Formula	Symmetry	System	Method	Result
ScGe2InSeS4	Cm	-	MACE-MPA-0 (machine-learned potential)	lowest optical phonon at the zone centre (negative if imaginary) -105.8 cm⁻¹
LaEr2In3	P4/mmm	-	PET-OMat-S (machine-learned potential)	lowest optical phonon at the zone centre (negative if imaginary) 57.26 cm⁻¹
Al3 As3 B1 Sb1	P3m1	-	PET-OMAD-S (machine-learned potential)	lowest optical phonon at the zone centre (negative if imaginary) 43.96 cm⁻¹
BaLa2SnO6	R3	on the lattice of SrLa2SnO6	MACE-MPA-0 (machine-learned potential)	lowest optical phonon at the zone centre (negative if imaginary) 94.16 cm⁻¹
Pt1 Y1	P6_3/mmc	-	MACE-MPA-0 (machine-learned potential)	lowest optical phonon at the zone centre (negative if imaginary) 86.85 cm⁻¹
Pt2 Rb1 Se3	R-3m	-	r2SCAN	lowest optical phonon at the zone centre (negative if imaginary) 41.65 cm⁻¹; mean lattice thermal conductivity at 300 K 2.365 W/(m K); lattice thermal conductivity across the c axis at 300 K 3.325 W/(m K); lattice thermal conductivity along the c axis at 300 K 0.445 W/(m K); mean lattice thermal conductivity at 300 K with a single isotope of each element 2.453 W/(m K)
S3 Se1 Te4 Zn8	P3m1	-	r2SCAN	lowest optical phonon at the zone centre (negative if imaginary) 24.02 cm⁻¹; mean lattice thermal conductivity at 300 K 7.887 W/(m K); lattice thermal conductivity across the c axis at 300 K 8.340 W/(m K); lattice thermal conductivity along the c axis at 300 K 6.982 W/(m K); mean lattice thermal conductivity at 300 K with a single isotope of each element 8.161 W/(m K)
Cu1 Ir1 Sr2	R3m	-	MACE-MPA-0 (machine-learned potential)	lowest optical phonon at the zone centre (negative if imaginary) 78.53 cm⁻¹